{"formula": "4H-silicon carbide", "sg": "P6_3mc, hexagonal", "case": "Si_C–C_Si complex, 4H polytype, charge 0, Cs symmetry, local vibrational mode: the 3rd highest of 4, in a phonon gap", "xc": "HSE06 at r2SCAN's lattice", "remark": "its lab check passed, but had no case like this", "harmonic wavenumber ν̃ [cm⁻¹]": 730}
{"formula": "(2×1)-reconstructed Ge(100) surface with each dimer capped by one OH and one H and all OH on the same side of the row", "case": "band of the Si-O stretch of O bonded to Ge and Si (mixed with the Ge-O stretch of O bonded to Ge and Si; one mode per cell) at the reacting site after the step O-H* + SiMe3(NMe2) → O-SiMe3* + HNMe2, slab model with a cell area of 1.3 nm²", "xc": "rev-vdW-DF2", "remark": "the product may have lower forms", "band position (harmonic approximation) [cm⁻¹]": 854}